Calculated properties

r2SCAN molecular dynamics gives one impact of a neutral 25 eV Ar atom on pristine tungsten (110) surface (incidence ⊥ surface, two top-layer W atoms 1.57 and 1.69 Å off the incident axis, slab T = 0 K, depth from the top host atom (+ below, − above)) (remark: one trajectory, not a mean) an instantaneous slab kinetic energy (t = 1.2 fs) of 0.00 eV, an instantaneous slab kinetic energy (t = 7.1 fs) of 0.00 eV, an instantaneous slab kinetic energy (t = 13 fs) of 0.00 eV, an instantaneous slab kinetic energy (t = 19.1 fs) of 0.01 eV, an instantaneous slab kinetic energy (t = 25.4 fs) of 0.05 eV and an instantaneous slab kinetic energy (t = 33 fs) of 0.95 eV.
r2SCAN molecular dynamics predicts that one impact of a neutral 15 eV Ar atom on Si(100)-(2×1), with one F on each dimer atom (incident along the normal, aimed at a point 0.1 Å from the highest atom, which is F, on a line that passes 0.11 Å from F 1.5 Å above the top and 0.60 Å from Si at the top, slab at 0 K, depths below the host's highest atom, negative above it) (remark: the total energy wasn't well conserved; one trajectory, not a mean) has an instantaneous slab kinetic energy (t = 441.6 fs) of 3.53 eV and an instantaneous slab kinetic energy (t = 525.6 fs) of 3.37 eV.
r2SCAN molecular dynamics gives one impact of a neutral 6.8 eV Xe atom on pristine platinum (111) surface (incidence angle 30° from the surface normal, impact parameters 0.68 and 1.95 Å to two top-layer Pt atoms, slab at 0 K, depth measured from the topmost host atom, positive inward) (remark: one trajectory, not a mean) an instantaneous slab kinetic energy (t = 1.3 fs) of 0.00 eV, an instantaneous slab kinetic energy (t = 24 fs) of 0.00 eV, an instantaneous slab kinetic energy (t = 44.4 fs) of 0.00 eV, an instantaneous slab kinetic energy (t = 65 fs) of 0.01 eV, an instantaneous slab kinetic energy (t = 87.3 fs) of 0.20 eV and an instantaneous slab kinetic energy (t = 98 fs) of 1.14 eV.